With DFT-r2SCAN, we obtain for ZrMn6Ge6 (space group P6/mmm) (spins parallel) a net magnetization of 1.01 μB per atom.
Calculations on C38-type MnAlGe (-2.25% (001) biaxial strain) with TM yield a net magnetization of 0.66 μB per atom. When unstrained MnAlGe (Cu2Sb type, P4/nmm) is measured, the saturation moment per atom is 0.567 μB.
Calculations on Cs2ReF6 (space group P-3m1) with DFT-PBEsol yield a net magnetization of 0.33 μB per atom.
Calculations on RuCoSi (space group P4/nmm) (+1.5% biaxial strain in the (001) plane) with DFT-PBEsol yield a net magnetization of 0.26 μB per atom.
Calculations on CrCu5 (space group C2/m, monoclinic) with DFT-r2SCAN yield a net magnetization of 0.00 μB per atom.
With DFT-HSE06, we obtain for Fe3B (space group I-42m, tetragonal) (+3% (001) biaxial strain) a net magnetization of 1.98 μB per atom.
Calculations on Cs2RhCl4IBr (space group I4mm, tetragonal) with DFT-r2SCAN yield a net magnetization of 0.11 μB per atom.
Calculations on Ba2MnO3 (space group P-3m1, trigonal) (at 16 gigapascals) with DFT-r2SCAN yield a net magnetization of 0.83 μB per atom.